{"compound": "sodium yttrium oxide", "space_group": "R3̄m, #166", "method": "r2SCAN", "total magnetic moment per atom [μ_B/atom]": 0.0}
{"compound": "NbSn₂", "space_group": "Fddd, #70", "method": "r²SCAN+rVV10", "total magnetic moment per atom [μ_B/atom]": 0.0}
{"compound": "NiIr2Zn", "space_group": "P4/mmm", "method": "r2SCAN", "total magnetic moment per atom [μ_B/atom]": 0.0}
{"compound": "RbNa₅Be₈O₁₁", "space_group": "P1̄, #2", "method": "r2SCAN", "total magnetic moment per atom [μ_B/atom]": 0.0}
{"compound": "zinc silicate-II", "method": "r2SCAN", "total magnetic moment per atom [μ_B/atom]": 0.0}
{"compound": "CrFeB₂", "space_group": "Amm2, #38", "method": "r2SCAN", "total magnetic moment per atom [μ_B/atom]": 0.7}
{"compound": "ordered Na₀.₅Li₀.₅TaO₃", "space_group": "R3, #146", "method": "r2SCAN", "total magnetic moment per atom [μ_B/atom]": 0.0}
{"compound": "BaPdTl", "space_group": "C2/m, #12", "method": "r2SCAN", "total magnetic moment per atom [μ_B/atom]": 0.0}
{"compound": "Li₂LaGaSe₄", "space_group": "I4̄2m, #121", "method": "r²SCAN+rVV10", "total magnetic moment per atom [μ_B/atom]": 0.0}
{"compound": "NdNi₂As₂", "space_group": "P4/nmm, #129", "method": "LDA", "remark": "4f moments left out", "total magnetic moment per atom [μ_B/atom]": 0.0}
{"compound": "pyrochlore-type lanthanum zirconate", "method": "r2SCAN", "total magnetic moment per atom [μ_B/atom]": 0.0}
{"compound": "La₃CuAl₅", "space_group": "P6̄2m, #189", "method": "r2SCAN", "total magnetic moment per atom [μ_B/atom]": 0.0}